Simulation summary

RuTi (Pm-3m), Ca migration by the vacancy mechanism, starting from Ca on Ru's site and a vacancy of Ru, whose lowest pair has Ca moved to Ti's site | r²SCAN (remark: a structure wasn't relaxed in its final electronic state) | net Bader charge of the Ca atom in the transition state 1.02 e | Ca magnetic moment at the saddle point 0 μB | defect relaxation volume in the saddle-point configuration 12.8 Å³ | minimum Ca-Ti distance at the transition state 2.73 Å | minimum Ca-Ru distance at the transition state 3.03 Å
a-Ga-Zn-O (cation ratio Ga:Zn = 5:1), O atom (bonded to 3 Ga; 3.55 Å from the defect) at interstitial H (charge +1; as a hydroxyl; nearest metals Ga at 2.4 Å, Ga at 2.4 Å, Ga at 2.5 Å, Ga at 2.9 Å and Zn at 3.1 Å) | r²SCAN (remark: not checked against measurements; a learned potential made the glass; without the cell's charged background, about 0.2 eV higher per unit of positive charge; with the core hole its sign may differ) | initial-state contribution to the O 1s binding energy shift from the average over O atoms in the defect-free film -0.24 eV | initial-state oxygen 1s core-electron binding energy minus that of the same atom without the defect -0.03 eV
a-In-Ga-O (cation ratio In:Ga = 1:1), In atom (bonded to 6 O; 3.52 Å from the defect) at an O vacancy holding one H (charge +1; as H on metal; the missing O was bonded to 3 In and 1 Ga; nearest metals In at 2.0 Å, In at 2.1 Å, Ga at 2.4 Å, In at 2.6 Å and In at 3.8 Å) | r²SCAN (remark: not checked against measurements; a learned potential made the glass; without the cell's charged background, about 0.2 eV higher per unit of positive charge; with the core hole its sign may differ) | initial-state contribution to the In 1s binding energy shift from the average over In atoms in the defect-free film 0.03 eV | initial-state indium 1s core-electron binding energy minus that of the same atom without the defect 0.06 eV
Al₃Ti (I4/mmm, No. 139), freestanding 1.13-nm-thick (101)-oriented thin film, tI8 D0₂₂ lattice, 13-layer slab cut 0.87 Å above the next Al layer, Al termination top and bottom, at 300 K, current parallel to [1-1-1] | PBEsol on rescaled r2SCAN geometries (remark: not checked against measurements) | Sharvin conductance per unit width with E_F shifted by -0.2 eV 7.23 G₀/nm | Sharvin conductance per unit width with E_F shifted by -0.1 eV 6.65 G₀/nm | Sharvin conductance per unit width with E_F shifted by +0.1 eV 4.43 G₀/nm | Sharvin conductance per unit width with E_F shifted by +0.2 eV 4.08 G₀/nm